Simulation summary

When indium vacancy near the a-HfO2/a-In2O3 interface (3.0 angstroms inside the In2O3 (amorphous) from interface 1) is calculated with DFT-r2SCAN (remark: one site in one model; a metastable level in HSE06; the glass itself may hold the carrier; includes a wider rearrangement of the stack; the same calculation in HSE06 missed its lab check), the thermodynamic transition level ε(+1/0) relative to the valence band maximum of amorphous In2O3 is 0.75 eV, the thermodynamic transition level ε(0/-1) relative to the valence band maximum of amorphous In2O3 is 0.68 eV and the thermodynamic transition level ε(-2/-3) relative to the valence band maximum of amorphous In2O3 is 0.40 eV.
When B on C's site next to Be on C's site in C [Fd-3m] (charge 0, spin 1/2, about Cs symmetry, nucleus: C with 4 C at 1.53 to 1.55 Å, 2.41 Å from the atom with the most spin, mean of 2 alike) is calculated with DFT-HSE06 (remark: probably depends on the cell's size), the isotropic ¹³C hyperfine coupling constant is 11.6 MHz, the anisotropic ¹³C HFC A_aniso (A∥ = A_iso + 2A_aniso) is 4.82 MHz, the ∫(ρ↑ − ρ↓) dV over the atom's Voronoi cell is 0.032 electrons, the s-orbital spin population in the atom's PAW sphere is 0.002 electrons and the PAW-sphere p spin population of the atom is 0.024 electrons.
When Mo incorporated on the Al sublattice (Mo_Al) in α-Al2O3 [R-3c] (spin-3/2 center with charge 0 and roughly C3 symmetry) is calculated with r2SCAN on HSE06 geometries, the total net spin on aluminum atoms is 0.06 electrons, the total net spin on molybdenum atoms is 2.35 electrons and the total net spin on oxygen atoms is 0.58 electrons.
When an In atom (bonded to 5 O; to 6 O without the defect; 2.07 Å from the defect) at an O vacancy (charge 0; the missing O was bonded to 3 In; nearest metals In at 1.7 Å, In at 1.8 Å, In at 2.1 Å, In at 3.5 Å and In at 3.8 Å) in amorphous In-Zn mixed oxide with a molar In-to-Zn ratio of 5:1 is calculated with DFT-r2SCAN (remark: not checked against measurements; a learned potential made the glass; it may ionize in a larger cell; with the core hole its sign may differ), the initial-state contribution to the In 1s binding energy shift from the average over In atoms in the defect-free film is 0.44 eV and the initial-state contribution to the In 1s binding energy shift, referenced to the same atom with no defect present is 0.57 eV.